Simulation summary

formula	case	theory	remark	result
hydroxylated α-cristobalite SiO2(101) (single silanols, 4.9 OH/nm²)	Si atom (in C3H10NOSi; bonded to O, N and C, and to O of the surface) of the adsorbed product of the step O-SiMe2(NMe2)* + H2O → O-SiMe(NMe2)(OH)* + CH4 (earlier: SiMe2(NMe2)2 binds at O-H and loses NMe2 as HNMe2), adsorbate coverage of 0.61 per nm²	HSE06 ΔSCF on r²SCAN+rVV10 geometries	its lab check passed, but had no case like this; the product may have lower forms	silicon 2p3/2 ionisation energy referred to the adsorbate-free surface's vacuum level after calibration against a single measured line 107.52 eV; binding energy offset of the silicon 2p3/2 photoemission peak from the substrate's own peak -1.17 eV
pristine (010) facet of Pnma NiSi (smallest lattice constant b)	surface Si atom (bonded to 4 Ni and Si, and to Mo of the adsorbate; 0.2 Å above the adsorbate-free surface's top heavy atom) beside reacted MoOCl4 (split into Cl3MoO (on Ni and Si) and Cl (on Si)), adsorbate coverage of 0.89 per nm²	PBEsol ΔSCF on r²SCAN+rVV10 geometries	its lab check passed, but had no case like this; the thin slab distorts; the surface is metastable, as it has a lower form; other products may be lower	BE(Si 2p3/2) relative to the Fermi edge with single-line experimental calibration 99.02 eV; binding energy offset of the silicon 2p3/2 photoemission peak from the substrate's own peak -0.75 eV
hydroxylated α-Al2O3(1-102), with 4.1 terminal OH and 4.1 bridging OH per nm²	Si atom (in C3H9Si; bonded to 3 C, and to O of the surface) of the adsorbed product of the step O-H* + SiMe3(NMe2) → O-SiMe3* + HNMe2, coverage 0.82 per nm²	HSE06 ΔSCF on r²SCAN+rVV10 geometries	its lab check passed, but had no case like this; the product may have lower forms	silicon 2p3/2 ionisation energy referred to the adsorbate-free surface's vacuum level after calibration against a single measured line 105.15 eV
bare Si(100), with buckled dimers (p(2×2))	surface Si atom (bonded to 3 Si, and to C of the adsorbate; 0.3 Å below the adsorbate-free surface's top heavy atom) beside intact adsorbed acetylacetone (enol), coverage 0.85 per nm²	HSE06 ΔSCF on r²SCAN+rVV10 geometries	at best metastable, as a reacted form is lower	silicon 2p3/2 ionisation energy referred to the adsorbate-free surface's vacuum level after calibration against a single measured line 104.33 eV; binding energy offset of the silicon 2p3/2 photoemission peak from the substrate's own peak 0.04 eV
bare (0001) β-Si3N4	surface Si atom (bonded to 3 N, and to S of the adsorbate; 0.3 Å below the adsorbate-free surface's top heavy atom) beside intact adsorbed H2S, adsorbate coverage of 0.67 per nm²	r²SCAN ΔSCF on r²SCAN+rVV10 geometries	its lab check passed, but had no case like this; the surface is metastable, as it has a lower form; at best metastable, as a reacted form is lower	silicon 2p3/2 ionisation energy referred to the adsorbate-free surface's vacuum level after calibration against a single measured line 107.01 eV; binding energy offset of the silicon 2p3/2 photoemission peak from the substrate's own peak 0.20 eV; Si 2p3/2 CLS in the initial-state approximation, relative to the substrate peak 0.26 eV; Si 2p3/2 final-state shift vs. the substrate line -0.06 eV
CoSi2(111) (bare, Si-Co-Si termination)	surface Si atom (bonded to 3 Co and Si, and to W of the adsorbate; level with the adsorbate-free surface's top heavy atom; one of 2 alike) beside reacted W(CO)6 (split into C5O5W (on Co and Si) and CO (on Co)), adsorbate coverage of 0.91 per nm²	RPBE ΔSCF on r²SCAN+rVV10 geometries	its lab check passed, but had no case like this; other products may be lower	BE(Si 2p3/2) relative to the Fermi edge with single-line experimental calibration 99.01 eV; binding energy offset of the silicon 2p3/2 photoemission peak from the substrate's own peak -0.49 eV
Ir(111), with a quarter layer of O in fcc hollows (2×2)	Si atom (bonded to 2 H and 2 Cl) of intact adsorbed SiH2Cl2, coverage 0.98 per nm²	RPBE ΔSCF on r²SCAN+rVV10 geometries	its lab check passed, but had no case like this; at best metastable, as a reacted form is lower	BE(Si 2p3/2) relative to the Fermi edge with single-line experimental calibration 101.54 eV
dimerized (100) surface of Si0.5Ge0.5 with (2×1) periodicity and one hydrogen atom adsorbed on each dimer atom	surface Si atom (bonded to H, Si and Ge, and to Cl of the adsorbate; level with the adsorbate-free surface's top heavy atom) beside reacted GeCl4 (split into Cl3Ge (on Ge) and Cl (on Si)), adsorbate coverage of 0.82 per nm²	r²SCAN ΔSCF on r²SCAN+rVV10 geometries	its lab check passed, but had no case like this; one random arrangement of the alloy; other products may be lower	silicon 2p3/2 ionisation energy referred to the adsorbate-free surface's vacuum level after calibration against a single measured line 105.00 eV; binding energy offset of the silicon 2p3/2 photoemission peak from the substrate's own peak 1.04 eV; Si 2p3/2 CLS in the initial-state approximation, relative to the substrate peak 0.55 eV; Si 2p3/2 final-state shift vs. the substrate line 0.49 eV